Computed values

We ran r²SCAN on Bi$_2$Ba$_3$O$_7$ (I4/mmm) and found that its net magnetic moment is 0.00 μB per atom.

We ran r2SCAN+U on CrPdKF$_6$ (R3) and found that its net magnetic moment is 0.00 μB per atom.

When GaInBaH$_2$ (P3m1) is calculated with r²SCAN, the net magnetic moment is 0.00 μB per atom.

When RbF·H$_2$O (Cmce) is calculated with r2SCAN+rVV10, the net magnetic moment is 0.00 μB per atom.

When NiTaTe5 (Cmcm) is calculated with r2SCAN+rVV10, the net magnetic moment is 0.00 μB per atom.

We ran r2SCAN+rVV10 on MnBiO$_2$F$_2$ (C2/c) (remark: the magnetic order is undecided) and found that its net magnetic moment is 0.00 μB per atom.

We ran r²SCAN on TiCsTe$_2$ (C2/c) (remark: the magnetic order is undecided) and found that its net magnetic moment is 0.25 μB per atom.

We ran r²SCAN on LuAlO3 (P63cm) and found that its net magnetic moment is 0.00 μB per atom.